First-principles data

According to PBEsol, tetragonal zirconium oxysulfide has a hole effective mass (harmonic mean over directions) of 0.468 m₀.
At the PBE level, PbBa [Cmcm, orthorhombic] (+1.6% equibiaxial strain in (001), other strain components zero) shows a DOS near EF (about ±0.2 eV) of 0.434 states/eV per atom.
At the SevenNet-l3i5 (machine-learned potential) level, La2PbHfO6 [R-3] shows a Hill-averaged shear modulus GH of 40.90 GPa, a VRH Young's modulus of 107.2 GPa, an elastic stiffness constant C11 of 183.5 GPa, an elastic stiffness constant C12 of 100.1 GPa, an elastic stiffness constant C13 of 46.51 GPa and an elastic stiffness constant C33 of 127.8 GPa.
According to MACE-MPA-0 (machine-learned potential), NbCrC2 [P-6m2, hexagonal] has a V/N of 10.0 A^3/atom.
According to rigid-ion Morse (force field), Mg3Zn2O5 [R-3m] has a V/N of 9.3 A^3/atom.
According to HSE06@PBE, θ-alumina [C2/m, monoclinic] (+1.6% strain along [010], no Poisson relaxation) has a calculated Eg of 6.56 eV. In experiments on unstrained Al2O3 (θ, C2/m), the band gap is 7.4 eV.
According to LDA, AlScSe3 [P63/mmc, hexagonal] (remark: doubtful: it includes the strain energy of another functional's geometry) has a formation energy of -1.15 eV/atom.
According to SevenNet-l3i5+D3(BJ) (machine-learned potential), Zn3PbSe2Te2 [Cm, monoclinic] ((010) plane strained biaxially by -2.4%) has an E_strain of 5.239 meV atom⁻¹ and a mean biaxial stress (tension positive) of -1.201 GPa.
At the LDA (VWN) level, ordered Sn0.5Ge0.5S0.25Se0.75 [Pm, monoclinic] shows a calculated Eg of 0.53 eV.
At the PBEsol level, ZnPb3Se4 [P3m1, trigonal] shows a V/N of 32.5 A^3/atom.
According to LDA, ZrGe2SiO8 [Imm2] (at 4 GPa) has a V/N of 9.5 A^3/atom.
According to r²SCAN, HfZrCrN3 [P3m1] (+0.75% uniaxial strain along [1-100]) has a DOS near EF (about ±0.4 eV) of 0.268 states/eV per atom and a max. atomic spin moment ms of 2.321 μ_B.
According to rSCAN, indium antimonide (InSb) [Pmmn, orthorhombic] (-1% [010] uniaxial strain) has a DOS near EF (about ±0.2 eV) of 0.400 states/eV per atom and a mean magnitude of the group velocity on the Fermi surface of 11.35 10⁵ m/s.
According to MACE-MPA-0 (machine-learned potential), ordered Mg2Cd0.5Hg0.5As2 [Pm, monoclinic] has a V/N of 22.4 A^3/atom.
According to PET-OMAD-S (machine-learned potential), Sn3GeSi8 [Cm, monoclinic] has a lowest zone-center optical phonon frequency (negative if imaginary) of 48.26 cm^-1.
At the PBEsol level, ScK3F6 [Fm-3m, cubic] (lattice parameters set to K3GaF6 values) shows a mean nearest-neighbour (NN) spacing of 2.246 Å and an average of the 6 shortest interatomic distances from the Sc site of 1.983 Å.
According to GW (G0W0@PBE), wurtzite gallium nitride (lattice parameters set to AlN values) has a calculated Eg (direct) of 3.929 eV. When unstrained GaN (hexagonal, P63mc) is measured, the band gap is 3.5 eV (0 K).
At the PET-OMat-S (machine-learned potential) level, Pd3Pt3Fe2 [P4mm, tetragonal] ((001) plane strained biaxially by -2.25%) shows a V/N of 14.5 A^3/atom.
According to PBE, wurtzite InN [P63mc] (+1% biaxial strain in the (0001) plane) has a strain component in the direction normal to (0001) of -0.747 %.
At the LDA level, Zr2HfY [P3m1, trigonal] shows a DOS near EF (about ±0.4 eV) of 1.157 states/eV per atom.
At the PBE level, ordered Ba0.5Ca0.5MnO3 [P4/mmm, tetragonal] (remark: not the ground state) shows a formation energy of -2.17 eV/atom.
According to optB88-vdW, titanium orthosilicate (TiSiO4) [I-4, tetragonal] (remark: doubtful: it relaxed to a cell whose proportions differ from the given one's by over 8%) has a lowest zone-center optical phonon frequency (negative if imaginary) of 107.4 cm^-1.
According to PBE, Al3Cu3Co [Imm2, orthorhombic] ((100) plane strained biaxially by +2.25%) has a DOS near EF (about ±0.2 eV) of 0.389 states/eV per atom.
At the SevenNet-0 (machine-learned potential) level, HfW2MoN2 [P4mm] shows a formation energy of -0.58 eV/atom.